First-principles data

Q: What does SOGGA give for RbKNaSb (P63mc)?
A: The elastic constant C13 is 7.12 GPa, the elastic constant C33 is 24.10 GPa, the elastic constant C44 is 7.64 GPa, the Poisson's ratio (Hill average) is 0.240, the longitudinal speed of sound in a polycrystal is 3.028 km/s and the transverse speed of sound in a polycrystal is 1.770 km/s.

Task: estimate the vdW-DF-C09 result for Li2Ba2AsBi (Amm2, no. 38).
Answer: calculated band gap 0.67 eV